DFT results

When one impact of a neutral 25 eV Xe atom on a-SiO2 (free OH areal density 1.4 nm⁻²) (incidence along the surface normal, impact parameter 0.34 Å with respect to O at 0.6 Å depth and 1.46 Å with respect to Si at 1.2 Å depth, surface temperature 0 K, depth counted downward from the top host atom) is calculated with r2SCAN molecular dynamics (remark: the total energy wasn't well conserved; one trajectory, not a mean; a learned potential made the glass), the kinetic energy of the projectile (at 64.3 fs) is 7.45 eV, the kinetic energy of the projectile (at 85.3 fs) is 5.03 eV, the kinetic energy of the projectile (at 176.8 fs) is 5.13 eV, the kinetic energy of the projectile (at 295.3 fs) is 0.22 eV, the kinetic energy of the projectile (at 416.8 fs) is 1.33 eV and the kinetic energy of the projectile (at 578.8 fs) is 0.70 eV.

When one impact of a neutral 50 eV Ar atom on bare W(110) surface (incidence ⊥ surface, two top-layer W atoms 1.57 and 1.69 Å off the incident axis, slab T = 0 K, depth from the top host atom (+ below, − above)) is calculated with r2SCAN molecular dynamics (remark: one trajectory, not a mean), the kinetic energy of the projectile (at 28.2 fs) is 20.63 eV, the kinetic energy of the projectile (at 34.9 fs) is 15.54 eV, the kinetic energy of the projectile (at 39.4 fs) is 1.51 eV, the kinetic energy of the projectile (at 49.1 fs) is 8.86 eV, the kinetic energy of the projectile (at 67.7 fs) is 11.98 eV and the kinetic energy of the projectile (at 92.3 fs) is 13.45 eV.

We ran r2SCAN molecular dynamics on one impact of a neutral 25 eV Ar atom on Cl-covered Si(111) with one Cl adsorbed on each first-layer Si atom (θi = 0°, b = 1.72 Å from Cl at +2.1 Å and 1.72 Å from Si at 0 Å relative to the top, T_slab = 0 K, depth positive below the host's top atom and negative above) (remark: one trajectory, not a mean) and found that its kinetic energy of the projectile (at 40.6 fs) is 13.73 eV, its kinetic energy of the projectile (at 49.3 fs) is 7.10 eV, its kinetic energy of the projectile (at 53.8 fs) is 2.59 eV, its kinetic energy of the projectile (at 77.1 fs) is 1.21 eV, its kinetic energy of the projectile (at 120.6 fs) is 2.26 eV and its kinetic energy of the projectile (at 174.6 fs) is 2.58 eV.

When one impact of a neutral 5 eV O atom on pristine TiN(100) (at normal incidence, trajectory 1.08 Å from the outermost N and 1.12 Å from Ti lying 0.2 Å below the top, 0 K substrate, depths referenced to the uppermost host atom, positive downward, negative above it) is calculated with r2SCAN molecular dynamics (remark: the total energy wasn't well conserved; one trajectory, not a mean), the kinetic energy of the projectile (at 1.1 fs) is 5.42 eV, the kinetic energy of the projectile (at 8.7 fs) is 6.42 eV, the kinetic energy of the projectile (at 15.5 fs) is 7.68 eV, the kinetic energy of the projectile (at 23.1 fs) is 2.65 eV, the kinetic energy of the projectile (at 24.1 fs) is 1.67 eV and the kinetic energy of the projectile (at 34.8 fs) is 3.41 eV.